Compound & Case & Theory & Remark & Result \\
\hline
mono-H-terminated Si(100)-(2×1) (one H bonded to each dimer atom) & etch step (*O)(*Si)(*SiH)SiF + HF(g) → (*O)(*SiH)SiF2 + *SiH (HF breaking the Si-Si back bond; O inserted in one of its back bonds), 1.18 nm² cell & transition-state theory on HSE06-D3(BJ)//r2SCAN+rVV10 & r2SCAN+rVV10 missed its lab check on barriers & log10 of the rate of crossing the barrier in s⁻¹ (from the gas at 1 Torr, per free site, 25 °C) -19.4; log10 of the rate of crossing the barrier in s⁻¹ (from the gas at 1 Torr, per free site, 250 °C) -9.7; log10 of the rate of crossing the barrier in s⁻¹ (from the gas at 1 Torr, per free site, 600 °C) -4.5; log10 of the rate constant of crossing the barrier in s⁻¹ (from the adsorbed state, 25 °C) -15.1; log10 of the rate constant of crossing the barrier in s⁻¹ (from the adsorbed state, 250 °C) -3.3; log10 of the rate constant of crossing the barrier in s⁻¹ (from the adsorbed state, 600 °C) 3.0 \\
α-cristobalite SiO2(101) with 4.9 Si-CH3 per nm² & etch step (*O)3Si(CH3) + H2O(g) → (*O)3Si(OH) + CH4(g) (H2O replacing CH3), 1.63 nm² cell & transition-state theory on rev-vdW-DF2//r2SCAN+rVV10 & r2SCAN+rVV10 missed its lab check on barriers & log10 of the rate of crossing the barrier in s⁻¹ (from the gas at 1 Torr, per free site, 25 °C) -29.7; log10 of the rate of crossing the barrier in s⁻¹ (from the gas at 1 Torr, per free site, 250 °C) -16.2; log10 of the rate of crossing the barrier in s⁻¹ (from the gas at 1 Torr, per free site, 600 °C) -8.9; log10 of the rate constant of crossing the barrier in s⁻¹ (from the adsorbed state, 25 °C) -24.2; log10 of the rate constant of crossing the barrier in s⁻¹ (from the adsorbed state, 250 °C) -8.9; log10 of the rate constant of crossing the barrier in s⁻¹ (from the adsorbed state, 600 °C) -0.7 \\
Cl-covered Si0.5Ge0.5(001)-2×1, strained to the lattice of Si (−2.0%) & reaction SiH4(g) + Cl* → H* + SiH3Cl(g) (exchange with a surface group; the two bonds swap partners) at a surface Si atom, 2.36 nm² cell & transition-state theory on HSE06-D3(BJ)//r2SCAN+rVV10 & not checked against measurements; one random arrangement of the alloy & log10 of the rate of crossing the barrier in s⁻¹ (from the gas at 1 Torr, per free site, 400 °C) -7.2; log10 of the rate of crossing the barrier in s⁻¹ (from the gas at 1 Torr, per free site, 600 °C) -4.8; log10 of the rate of crossing the barrier in s⁻¹ (from the gas at 1 Torr, per free site, 800 °C) -3.3; log10 of the rate of crossing the barrier in s⁻¹ (from the gas at 1 Torr, per free site, 1000 °C) -2.2 \\
β-Si$_3$N$_4$(0001) surface with 6.0 NH$_2$ and 6.0 NH groups per nm² & etch step (*N)2(*NH)SiF + H2(g) → (*N)2SiHF···*NH2 (H2 adding across the Si-N back bond (to *NH)), 1.50 nm² cell & transition-state theory on HSE06-D3(BJ)//r2SCAN+rVV10 & r2SCAN+rVV10 missed its lab check on barriers & log10 of the rate of crossing the barrier in s⁻¹ (from the gas at 1 Torr, per free site, 25 °C) -40.1; log10 of the rate of crossing the barrier in s⁻¹ (from the gas at 1 Torr, per free site, 250 °C) -21.3; log10 of the rate of crossing the barrier in s⁻¹ (from the gas at 1 Torr, per free site, 600 °C) -11.3 \\
amorphous Al2O3 with 7.2 F per nm² & ligand transfer F* + Hhfac → hfac* + HF, which hands hfac to a top Al atom (originally bonded to 2 O and 2 F), 1.11 nm² cell & transition-state theory on r2SCAN+rVV10 & this method missed its lab check on barriers; a lower path may exist; one patch of a glass that a learned potential made; the barrier may be largely the molecule's release from another site; the surface is metastable, as it has a lower form & log10 of the rate of crossing the barrier in s⁻¹ (from the gas at 1 Torr, per free site, 250 °C) 0.5; log10 of the rate of crossing the barrier in s⁻¹ (from the gas at 1 Torr, per free site, 350 °C) 0.3; log10 of the rate constant of crossing the barrier in s⁻¹ (from the adsorbed state, 150 °C) -1.5; log10 of the rate constant of crossing the barrier in s⁻¹ (from the adsorbed state, 250 °C) 1.2; log10 of the rate constant of crossing the barrier in s⁻¹ (from the adsorbed state, 350 °C) 3.1 \\
stepped 4H-SiC(0001) surface with bilayer steps, H-terminated except at the reaction site & reaction N2(g) → N2* (addition to dangling bonds; one N atom bonds to each site) at an atom of a step's edge and a top atom bonded to it (bare C and bare Si), 2.62 nm² cell & transition-state theory on rev-vdW-DF2//r2SCAN+rVV10 & r2SCAN+rVV10 missed its lab check on barriers & log10 of the rate of crossing the barrier in s⁻¹ (from the gas at 1 Torr, per free site, 1100 °C) -1.6; log10 of the rate of crossing the barrier in s⁻¹ (from the gas at 1 Torr, per free site, 1350 °C) -1.0; log10 of the rate of crossing the barrier in s⁻¹ (from the gas at 1 Torr, per free site, 1600 °C) -0.5 \\
otherwise Cl-passivated Ge(001)-2×1 surface & reaction SiH3CH3(g) → SiH2CH3* + H* (dissociative adsorption) at the two atoms of one dimer (bare Ge and bare Ge), 2.56 nm² cell & transition-state theory on RPBE//r2SCAN+rVV10 & r2SCAN+rVV10 missed its lab check on barriers & log10 of the rate of crossing the barrier in s⁻¹ (from the gas at 1 Torr, per free site, 300 °C) -4.2; log10 of the rate of crossing the barrier in s⁻¹ (from the gas at 1 Torr, per free site, 400 °C) -3.3; log10 of the rate of crossing the barrier in s⁻¹ (from the gas at 1 Torr, per free site, 500 °C) -2.6 \\